Calculated properties

* Si [Fd-3m], Zr on Si's site at the extrinsic stacking fault on (111), charge 0, relative to its site in the bulk: HSE06 on r2SCAN geometries (VASP) (remark: not checked against measurements; a lower structure may be missing) site energy (1.2 Å from the fault's middle, in cubic stacking) -0.521 eV, site energy (2.0 Å from the fault's middle, in hexagonal stacking) 0.044 eV
* WF6 adsorbed on hydroxylated α-quartz SiO2(0001) with 9.7 geminal OH groups per nm², coverage 0.70 per nm², intact: HSE06-D3//r2SCAN+rVV10 (remark: the same calculation in r2SCAN+rVV10 missed its lab check) adsorption energy (negative if bound) -0.33 eV
* GeCl4 on hydroxylated monoclinic HfO2(-111) with 2.3 terminal and 2.3 bridging OH per nm², coverage 0.76 per nm², intact: r2SCAN+rVV10 (remark: not checked against measurements; at best metastable, as a reacted form is lower in r2SCAN+rVV10) adsorption energy (negative if bound) -1.53 eV
* amorphous InGaZnO4 of low density (5.24 g/cm³), Zn atom (bonded to 3 O at 1.86 to 1.93 Å), defect-free, quenched sample 1: HSE06 on r2SCAN geometries (remark: such values missed their lab check; a learned potential made the glass) quadrupole coupling C_Q of ⁶⁷Zn 50.9 MHz
* clean Mo(110) surface, C atom (bonded to N and 2 C, and to Mo of the surface; C-N 1.40 Å, C-C 1.41 to 1.45 Å, C-surface Mo 2.19 Å) of intact adsorbed benzotriazole, coverage 0.89 per nm²: r2SCAN+rVV10 height above the adsorbate-free surface's top heavy atom 2.1 Å
* gaseous SiH(OH)2⁻, singlet, anion of: hydridodihydroxosilicon: ωB97X-D3(BJ) Si-H distance (center to ligand) 1.559 Å, shortest Si-O distance (center to ligand) 1.743 Å, longest Si-O distance (center to ligand) 1.757 Å, smallest H-Si-O angle 93 degrees, largest H-Si-O angle 98 degrees, O-Si-O angle 101 degrees
* interstitial nitrogen at the Σ = 5 (210)[001] symmetrical tilt grain boundary in Al3Sc (L12 structure), one solute atom per 1.12 nm²: PBEsol (remark: not checked against measurements) Rice-Wang change in the work of separation per solute atom (negative if embrittling) (solute at its most stable site on either fracture surface) -0.65 eV
* clean Ru(0001) surface, tetrakis(ethylmethylamido)hafnium adsorbed on a full inhibitor layer of acetylacetone (enol) (bound by Hacac → C5H7O2* + ½ H2; 2.5 per nm²), less one molecule per cell,, 1.57 nm² cell: rev-vdW-DF2//r2SCAN+rVV10 (remark: not checked against measurements) molecular adsorption energy (negative if bound) -1.12 eV